Calculated properties

According to optB88-vdW//rev-vdW-DF2, dmap adsorbed on Al-terminated θ-CuAl2(001) precovered with 2.7 dmap per nm² (1.83 nm² cell, dmap: 1-dimethylamino-2-propoxide) (remark: the same calculation in rev-vdW-DF2 missed its lab check on clean surfaces; the surface itself rearranges; the layer rearranges into a higher form than its reference, and a lower one may exist; the search may have missed a lower arrangement of the layer; the clean surface's cell may differ in width) has a shift in adsorption energy vs. the clean surface (positive if weaker) of 1.99 eV.
At the r2SCAN + transition-state theory level, H interstitial in amorphous In-Ga-Zn-O (In:Ga:Zn = 1:4:1) (S4 (174-atom structural model)) (remark: a learned potential made the glass; not checked against measurements) shows a hydrogen/deuterium diffusion coefficient ratio, DH/DD, at 100 °C of 2.2, a hydrogen/deuterium diffusion coefficient ratio, DH/DD, at 200 °C of 1.9, a hydrogen/deuterium diffusion coefficient ratio, DH/DD, at 300 °C of 1.8 and a hydrogen/deuterium diffusion coefficient ratio, DH/DD, at 400 °C of 1.7.
According to ωB97M-V//r2SCAN+rVV10, the reaction O-InMe2* + H2O → O-InMe(OH)* + CH4 (co-reactant's ligand exchange; following O-H* + InMe3 → O-InMe2* + CH4; the grafted In is bonded to one O and one OH of the surface) on hydroxylated bixbyite In2O3(111), OH_br density = 3.4 nm⁻² (br = bridging) (1.78 nm² surface cell) (remark: r2SCAN+rVV10 missed its lab check on barriers; a higher saddle may lie on the way; the barrier may be largely the molecule's release from another site) has an Ea (relative to the adsorbed state) of 1.68 eV, a TS energy vs. separated reactants of 0.63 eV and a reverse activation barrier measured from the adsorbed final state of 1.71 eV.
According to LAK, interstitial F in a metal/insulator/metal stack of amorphous SiO2 between W(110) electrodes, with 1.8 more O per nm² (distance to the outermost electrode plane 1.6 Å, interface 1, sheet density 8.8×10¹³ cm⁻²) (remark: one site in one model; only its sign was checked against measurements) has a change in electron barrier height, ΔΦB,n (positive = higher EWF) of 0.07 eV.
At the rev-vdW-DF2 level, the band of the Al-N stretch of NH2 bonded to Al and Mo (mixed with the rock of NH2 bonded to Al and Mo; wag of NH2 bonded to Al; one mode per cell) at the reacting site after the step N-H* + MoO2Cl2 → N-MoO2Cl* + HCl on AlN(10-10) passivated with one NH2 group on every outermost Al and one H atom on every outermost N (cell area 0.9 nm²) (remark: not checked against measurements; the product may have lower forms) shows an out-of-plane IR intensity per cell of 1.2 km/mol.
Experiment gives Pt2Si (I4/mmm) a work function of 5.6 eV (approximate mid-value of reported values). According to rev-vdW-DF2, tetragonal Pt2Si (213) (space group #139) (outer planes as cut: Pt/Pt/Si/Pt at depths of 0.0/0.7/1.0/1.3 Å, axes: 4.0 × 4.0 × 6.0 Å) (remark: not checked against measurements) has a work function of 5.1 eV.
According to rev-vdW-DF2 on r2SCAN+rVV10 geometries, Ta single atom on defective free-standing 1H-WSe2 monolayer with a seven-atom vacancy (1 W + its 6 Se neighbours) (remark: the same calculation in r2SCAN+rVV10 missed its lab check; the empty opening is metastable) has an Eb at the lowest-energy site, relative to the free atom (positive = bound) of 9.54 eV and a ΔE_min (ref. adatom on pristine sheet) of -7.72 eV.
At the ωB97X-D3(BJ) level, the transition state of the gas-phase ligand exchange RhCp(CO)2 + AlCl3 → RhCl(CO)2 + AlCpCl2 (reaction step 1 of 2 on the singlet potential energy surface) shows a r_Al–C (bond formed during the reaction) of 2.08 angstrom and a MBO(Al–C) for the bond formed during the reaction of 0.70.
According to LAK, cubic NaPt3O4 (space group #223) (r2SCAN lattice parameters and atomic positions) has a ρ₀λ figure of merit in the constant-mean-free-path approximation of 22.7 ×10⁻¹⁶ Ω m².
According to r2SCAN+rVV10, acetylacetone (enol) adsorbed on TiN(111), with a full layer of O in the places of the next N, and H on one O in three (0.93 nm² cell) has an adsorption-induced change in cell dipole moment, positive with the positive end outward of 0.22 e Å, a ΔWF upon adsorption of -0.44 eV, a ZPE correction to the adsorption energy of 0.04 eV and an adsorption entropy ΔS_ads at 250 °C and 1 bar, harmonic approximation of -190 J/(mol K).
According to hybrid DFT (HSE06), C_In in monoclinic InAl7N8 (space group #8) (atomically ordered alloy) (remark: this method missed its lab check) has a maximum stable charge state of 1 e and a lowest stable defect charge state of -1 e.
At the PBE0-D3(BJ)/SMD//B3LYP-D4 level, the aqueous reaction H2O + Ti(NH2)3(NHTi(NH2)3) → Ti(NH2)4 + Ti(OH)(NH2)3 (undissociated molecules at 1 mol/L in pure water, no explicit solvent) (remark: checked against only a few measurements) shows a free energy of reaction ΔGr (T = 25 °C) of -85.6 kJ/mol.
According to PBE0-D3(BJ)//ωB97X-D3(BJ), gaseous MoCpCl⁺ (quartet, cation of: chloro(cyclopentadienyl)molybdenum) (remark: the doublet is spin-contaminated, so the true gap may differ much) has an electronic spin-state splitting E_doublet − E_quartet of 0.55 eV.
At the B2GP-PLYP-D3(BJ)//ωB97X-D3(BJ) level, the gas-phase dissociation CoBr(CO)3 → Co(CO)3 + Br (remark: not checked against measurements; a ground state's spin is unsure; spin-contaminated) shows a bond dissociation energy (BDE) at 0 K of 3.24 eV.
At the hybrid DFT (HSE06) level, the O_i–Ga_Zn complex in monoclinic InGaZnO4 (space group #10) (Ga and Zn ordered in rows, charge 0, spin 1/2, about C1 symmetry, nucleus: O with 2 Ga at 1.82 to 1.88 Å and 1 Zn at 2.05 Å, 2.42 Å from the atom with the most spin) (remark: this charge is never the stable one) shows a site-projected net spin of p character (PAW sphere) of 0.028 electrons.
According to rev-vdW-DF2, the band of the bend of OH bonded to Si (mixed with the Si-O stretch of OH bonded to Si; motion of the slab's own bonds; one mode per cell) at the reacting site after the step O-H* + (O)2HfCl2* → (O)3HfCl* + HCl (earlier: HfCl4 binds at O-H and loses Cl as HCl, then the grafted group loses Cl as HCl to another O-H) on a-SiO2 surface at a coverage of 4.1 OH/nm² (cell area 1.5 nm²) (remark: such values missed their lab check in r2SCAN+rVV10; one small patch, and a learned potential made the glass; the product may have lower forms; less sure, as it couples to atoms that were held) has a vibrational frequency in the harmonic approximation of 828 1/cm.